Calculated properties

With r2SCAN, we obtain for the fcc Ag Σ13(431)/[1̄11] STGB a shortest Ag-Ag contact of 2.64 Å.